With RPBE//rev-vdW-DF2, we obtain for Rh(PF3)3 adsorbed on the Rh(111) surface (remark: the same calculation in rev-vdW-DF2 missed its lab check; a bond is so stretched that an adsorbate may be little more than its pieces; some starts fell apart, so it may be short-lived) a reaction energy to form it from solid rhodium and gaseous HF, PH3 and H2 of -4.77 eV.
With HSE06 (relaxed in HSE06), we obtain for interstitial N2 in a-InGaZnO with In:Ga:Zn = 2:1:2 (at a site beside a void where it rests at charge 0 as an N2 molecule, with N bonded to In at 2.48 Å, and N bonded to Zn at 2.38 Å, Fermi level at the conduction band minimum, against N2 gas) (remark: a learned potential made the glass; not checked against measurements; without dispersion; one site in one model; includes a lasting rearrangement of the glass) a defect formation energy, q = 0 of 1.55 eV.
With HISS, we obtain for O-site F in amorphous In-Zn mixed oxide ([In]:[Zn] = 5:1) (relative to half a molecule each of F2 and O2, electron chemical potential at the CBM, O site originally bonded to In at 2.04, 2.11 and 2.15 Å) (remark: a learned potential made the glass; not checked against measurements; one site in one model; includes a lasting rearrangement of the glass) a defect formation energy, q = -1 of 1.58 eV.
With optB88-vdW//rev-vdW-DF2, we obtain for adsorbed CH3CH2CH2CH2 on Si-terminated tetragonal WSi2(112) (remark: the same calculation in rev-vdW-DF2 missed its lab check) a formation energy relative to CH4(g) and H2(g) of 1.19 eV.
Calculations on CHCHC on O-precovered Ir(111) (3.9 O/nm²) (slab area 1.03 × 10⁻¹⁴ cm² per cell) with optB88-vdW//rev-vdW-DF2 (remark: the same calculation in rev-vdW-DF2 missed its lab check on clean surfaces) yield a formation energy relative to CH4(g) and H2(g) of 3.50 eV and an adsorption energy relative to that on the clean surface (positive = destabilized) of 0.44 eV.
Calculations on the chlorine-on-oxygen substitutional defect in amorphous indium-gallium-zinc oxide (In:Ga:Zn molar ratio of 10:1:1) (relative to half a molecule each of Cl2 and O2, electron chemical potential at the CBM, O site originally bonded to In at 2.01, 2.12 and 2.14 Å) with r²SCAN (remark: a learned potential made the glass; not checked against measurements; one site in one model; in a larger cell the conduction band may take its electrons) yield a defect formation energy, q = -1 of 2.79 eV.
Calculations on atomic nitrogen adsorbed on Si-terminated NbSi2(10-12) with rev-vdW-DF2 (remark: this method missed its lab check; the surface itself rearranges) yield a formation energy relative to NH3(g) and H2(g) of -0.40 eV.
With RPBE//rev-vdW-DF2, we obtain for Mo((CH3)3CN)2(CH3NCH2)(N(CH3)2) adsorbed on Mo/N-terminated β-Mo2N(001) (remark: the same calculation in rev-vdW-DF2 missed its lab check; the program warned about an electronic state) a reaction energy to form it from solid molybdenum and gaseous CH4, NH3 and H2 of 12.52 eV.
With optB88-vdW//rev-vdW-DF2, we obtain for adsorbed SiHN(C(CH3)(NCH(CH3)2))(CH(CH3)2) on cobalt (0001) (remark: the same calculation in rev-vdW-DF2 missed its lab check) a formation energy referenced to gas-phase CH4, NH3, SiH4 and H2 of 4.39 eV.
Calculations on an interstitial O2 molecule in amorphous In-Ga-Zn oxide (In:Ga:Zn = 2:1:3) (at a site beside a void where it rests at charge 0 as a triplet O2 molecule, with O bonded to Zn at 2.39 Å, and O bonded to Zn at 2.20 Å, Zn at 2.35 Å, Fermi level at the conduction band minimum, against O2 gas) with HSE (remark: a learned potential made the glass; not checked against measurements, and a related check on crystals missed; without dispersion; one site in one model) yield a defect formation energy, q = 0 of 1.57 eV, a defect formation energy, q = -1 of 0.90 eV and a defect formation energy, q = -2 of 0.18 eV.
With r²SCAN, we obtain for interstitial C near the interface of SiO2 on the polar faces of 4H-SiC (0.9 Å into the amorphous SiO2 from interface 2, the C face, (000-1), of 4H-SiC against SiO2, bonded to 2 O + 1 Si at charge +1, bonded to 2 O + 2 Si at charge -2, Fermi level at the VBM of 4H-SiC, against graphite) (remark: one site in one model; includes a wider rearrangement of the stack; the defect moves or rebonds away from this site; not checked against measurements) a formation energy (q = +1) of 2.82 eV.
Calculations on SiHCl2 adsorbed on Si-terminated CoSi2(111) precovered with 6.3 CH2CHCH2 per nm² (1.12 nm² cell) with r2SCAN+rVV10//rev-vdW-DF2 (remark: the same calculation in rev-vdW-DF2 missed its lab check on clean surfaces; the surface itself rearranges; an adsorbed state may be short-lived; the search may have missed a lower arrangement of the layer) yield a reaction energy to form it from the gases HCl, SiH4 and H2 of -0.47 eV.
Calculations on one F atom replacing one O atom in a-InGaZnO4 cooled at a rate of 3 K ps⁻¹ (O site with d(O–Zn) = 1.98 Å and d(O–In) = 2.15, 2.17, 2.19 Å in the defect-free cell, ε_F at CBM, μ = ½E(F2) and ½E(O2)) with HSE06 (relaxed in HSE06) (remark: a learned potential made the glass; not checked against measurements; one site in one model) yield a defect formation energy, q = +1 of -1.07 eV and a defect formation energy, q = -1 of 1.32 eV.
With r2SCAN+rVV10//rev-vdW-DF2, we obtain for Al(C2H5)Cp adsorbed on Al-terminated Al3Ti(110) (remark: the same calculation in rev-vdW-DF2 missed its lab check) an energy of formation from Al(s), CH4(g) and H2(g) of 6.83 eV.
With rev-vdW-DF2, we obtain for Si(CH3)2 adsorbed on Cu(111) (remark: this method missed its lab check) a reaction energy to form it from the gases CH4, SiH4 and H2 of 0.18 eV.
Calculations on NHN adsorbed on the Mo(111) surface with RPBE//rev-vdW-DF2 (remark: the same calculation in rev-vdW-DF2 missed its lab check) yield a formation energy relative to NH3(g) and H2(g) of 1.28 eV.